DFT results

compound, space group, case, method, remark, result
wurtzite beryllia, "P6_3mc, No. 186", "nearest-neighbor B(Be)–B(Be) pair, charge -2, atom: B with 2 O at 1.44 to 1.60 Å, 1 B at 1.53 Å and 1 Be at 2.09 Å, part of the defect", r²SCAN ΔSCF, "such values missed their lab check, which had only other elements", core-level B 1s binding-energy shift (relative to B on Be's site at charge +1) -6.16 eV; initial-state part of the B 1s shift (relative to B on Be's site at charge +1) -4.91 eV; final-state (screening) part of the B 1s shift (relative to B on Be's site at charge +1) -1.25 eV
amorphous InGaZnO4, -, "O atom (bonded to 2 In and 1 Ga; 3.69 Å from the defect) at an O vacancy with one H 4.2 Å away (charge -1; as H on metal; the missing O was bonded to 2 In, 1 Ga and 1 Zn; the metals nearest to the vacant site are In at 1.6 Å, In at 2.0 Å, Zn at 2.2 Å, Ga at 3.3 Å and Ga at 3.4 Å)", LAK on r²SCAN geometries, "such values missed their lab check; a learned potential made the glass; metals trap two of the electrons, and in HSE06 such forms are almost never as stable as charge +1; the sign means little, as η is near 1", quadrupole coupling C_Q of ¹⁷O -3.68 MHz
β-gallia, "C2/m, No. 12", "nearest-neighbor Mg(Ga)–Mg(Ga) pair, charge +1, spin 3/2, on the Ga site with 6 O at a mean 2.00 Å and the Ga site with 6 O at a mean 2.00 Å, about C1 symmetry, nucleus: O with 2 Ga at 1.91 to 2.12 Å and 1 Mg at 2.15 Å, with the most spin", hybrid DFT (HSE06), -, principal ¹⁷O hyperfine value (smallest in size) 25.8 MHz; principal ¹⁷O hyperfine value (middle in size) 26.5 MHz; principal ¹⁷O hyperfine value (largest in size) -104 MHz; core-polarization part of the isotropic ¹⁷O hyperfine coupling 36.9 MHz
amorphous In-Ga oxide (In:Ga = 1:2), -, "O atom (bonded to 1 In and 2 Ga; 2.72 Å from the defect) at an O vacancy holding two H (charge +2; as one H on metal and a hydroxyl; the missing O was bonded to 3 Ga; nearest metals Ga at 1.8 Å, Ga at 2.3 Å, Ga at 2.7 Å, Ga at 3.0 Å and Ga at 3.0 Å)", LAK on r²SCAN geometries, such values missed their lab check; a learned potential made the glass, quadrupole coupling C_Q of ¹⁷O 4.24 MHz
lateral Ag diffusion within the coincidence-lattice interface of Ir(111) on Ti-terminated TiN(111), -, "matched at 16:13 surface cells, rotated by 13.9°, TiN strained by 0.8% and 0.8%", DFT (r2SCAN), "this method missed its lab check; an idealized interface; metastable, as the host can rebuild around the defect", "activation energy including any defect formation (along [-101]) 3.66 eV; activation energy including any defect formation (along [1-21]) 3.66 eV; activation energy in the easiest direction minus the bulk's -0.38 eV; activation energy in the easiest direction minus the bulk's, plus the segregation energy -0.80 eV"
Hf_Ga near the a-HfO2/a-InGa3Zn2O8 interface, -, "3.8 Å into the amorphous InGa3Zn2O8 from interface 1, at a site bonded to 5 O", DFT (r2SCAN), one site in one model; shallow levels aren't counted, stable charge across the gap of amorphous InGa3Zn2O8 1 e
"SiO2(101) (α-cristobalite, 4.9 single silanols/nm²)", -, "band of the Hf-N stretch of N bonded to two C and Hf (mixed with the rock of CH3 bonded to C; the highest in wavenumber of 3 such; one mode per cell) at the reacting site after the step O-H* + Hf(NEtMe)4 → O-Hf(NEtMe)3* + HNEtMe, 1.6 nm² cell", rev-vdW-DF2, not checked against measurements; the product may have lower forms, "infrared intensity (per cell, field normal to the surface) 1.7 km/mol"
t-phase HfO2 (P42/nmc) with 6.25% Y (cation-site basis) and 1.56% compensating O vacancies (O-site basis), -, "clamped to the polar phase's (001) plane at +1% biaxial strain, in its own lowest orientation, one quasi-random Hf30Y2O63 cell", r²SCAN+rVV10, "the tetragonal cell is distorted, and is tetragonal only on average", mean bond length of O 2.127 Å